Computed values

Crystal  Space group  Case  Functional  Remark  Result
4H-SiC  P63mc  N on C's site next to a vacancy of C, on the hexagonal site of C and the quasi-cubic site of C, net spin 1 μB at charge 0 and 0 μB at charge -1  HISS + one-dimensional multiphonon theory with HSE06 coupling  such values missed their lab check badly, and real capture can be far faster  electron-capture cross section of the 0 charge state at 300 K, direct multiphonon process 4.3e-18 cm²
h-BN  -  boron antisite on the nitrogen site, net spin 1 μB at charge -1 and 0 μB at charge -2  HSE06 + one-dimensional multiphonon theory  one vibration describes it poorly; the repulsion is overstated; such values missed their lab check badly, and real capture can be far faster  electron-capture cross section of the -1 charge state at 300 K, direct multiphonon process 1.8e-19 cm²; electron-capture cross section of the -1 charge state at 150 K, direct multiphonon process 8e-21 cm²; electron-capture cross section of the -1 charge state at 450 K, direct multiphonon process 7.6e-19 cm²; direct multiphonon electron capture coefficient at 300 K for the defect in charge state -1 1.9e-12 cm³/s; activation energy of the electron capture cross-section near 300 K, charge state -1 0.10 eV
hexagonal La2O3  P-3m1  Ni on La's site, net spin 4 μB at charge +1 and 3 μB at charge 0  r2SCAN + one-dimensional multiphonon theory with HSE06 coupling  the same atoms are lower as another defect; the host also self-traps holes; from an extrapolated curve; such values missed their lab check badly, and real capture can be far faster  hole capture cross section by direct multiphonon emission at 300 K for the defect in charge state 0 6.3e-16 cm²
monoclinic HfO2  -  complex formed by hafnium-site tin and oxygen-site carbon, on the O site with 3 Hf neighbours at a mean 2.08 Å, net spin 2 μB at charge 0 and 1 μB at charge -1, in a metastable form at charge -1  HISS + one-dimensional multiphonon theory with HSE06 coupling  one charge is never the lowest (negative U); the spin is unsure; such values missed their lab check badly, and real capture can be far faster  electron-capture cross section of the 0 charge state at 300 K, direct multiphonon process 3.5e-22 cm²
ZnO  -  complex formed by a missing zinc atom and zinc-site copper, net spin 2 μB at charge -1 and 1 μB at charge -2, in a metastable form at charge -1  HSE06 + one-dimensional multiphonon theory  the carrier changes its orbital on the way; other routes probably dominate; such values missed their lab check badly, and real capture can be far faster  electron-capture cross section of the -1 charge state at 300 K, direct multiphonon process 8.5e-22 cm²; electron-capture cross section of the -1 charge state at 150 K, direct multiphonon process 5.5e-23 cm²; electron-capture cross section of the -1 charge state at 450 K, direct multiphonon process 4.4e-21 cm²; direct multiphonon electron capture coefficient at 300 K for the defect in charge state -1 2e-14 cm³/s; activation energy of the electron capture cross-section near 300 K, charge state -1 0.11 eV
monoclinic Ga2O3  -  complex formed by a missing oxygen atom and gallium-site tin, on the Ga site with 4 O neighbours at a mean 1.84 Å and the O site with 3 Ga neighbours at a mean 1.91 Å, net spin 1 μB at charge +2 and 0 μB at charge +1, in a metastable form at charge +2  r2SCAN + one-dimensional multiphonon theory with HSE06 coupling  one charge is never the lowest (negative U); the pair isn't bound at some charges; other routes probably dominate; such values missed their lab check badly, and real capture can be far faster  electron-capture cross section of the +2 charge state at 300 K, direct multiphonon process 1.3e-20 cm²
bixbyite In2O3  Ia-3  Rh on In's site, on the In site with 6 O neighbours at a mean 2.18 Å, net spin 2 μB at charge +2 and 1 μB at charge +1  HISS + one-dimensional multiphonon theory with HSE06 coupling  the carrier changes its orbital on the way; the host also self-traps holes; from an extrapolated curve; the repulsion is overstated; such values missed their lab check badly, and real capture can be far faster  hole capture cross section by direct multiphonon emission at 300 K for the defect in charge state +1 1.2e-21 cm²
low quartz (SiO2)  -  complex formed by silicon-site germanium and silicon-site aluminum, net spin 1 μB at charge 0 and 0 μB at charge -1  r2SCAN + one-dimensional multiphonon theory with HSE06 coupling  from an extrapolated curve; near or past the s-wave limit, so it only shows fast capture; depends on where the coupling is taken; such values missed their lab check badly, and real capture can be far faster  hole capture cross section by direct multiphonon emission at 300 K for the defect in charge state -1 1.2e-12 cm²